Simulation summary

Calculations on Ta4Nb5Pd2 (No. 2) with r²SCAN yield a 44 component of the elastic stiffness tensor in Voigt notation of 53.5 GPa, a 55 component of the elastic stiffness tensor in Voigt notation of 56.6 GPa, a 66 component of the elastic stiffness tensor in Voigt notation of 55.8 GPa, a 14 component of the elastic stiffness tensor in Voigt notation of -0.8 GPa, a 15 component of the elastic stiffness tensor in Voigt notation of -4.7 GPa and a 16 component of the elastic stiffness tensor in Voigt notation of 0.6 GPa. Calculations on EuHfSi2O7 (No. 5) with r²SCAN yield a 44 component of the elastic stiffness tensor in Voigt notation of 89.1 GPa, a 55 component of the elastic stiffness tensor in Voigt notation of 97.0 GPa, a 66 component of the elastic stiffness tensor in Voigt notation of 53.2 GPa, a 15 component of the elastic stiffness tensor in Voigt notation of -13.6 GPa, a 25 component of the elastic stiffness tensor in Voigt notation of 46.9 GPa and a 35 component of the elastic stiffness tensor in Voigt notation of 23.2 GPa. Calculations on TiCr5P3 (No. 11) with r²SCAN yield a magnetic moment per atom of 0.00 μB/atom. With r2SCAN+rVV10, we obtain for La4BiSb2P (No. 10) an interband ε2 at 3 eV of 11 and an interband ε2 at 5 eV of 9.4. Calculations on C16H18Cs2N4O12V2 (P-1) with r2SCAN+rVV10 yield a formation energy from the elements of -0.73 eV per atom. With r2SCAN+rVV10, we obtain for Tl3Ce3NpSe8 (No. 166) a formation energy from the elements of -1.56 eV per atom. Calculations on Sc5MgNi4 (P4/mmm) with r²SCAN yield a position of the reflectivity dip of 440 nm and a reflectance at the dip minimum of 37 %. Calculations on Sc3Ga4Al2 (No. 12) with r²SCAN yield a calculated VBM–CBM gap of 0.00 eV.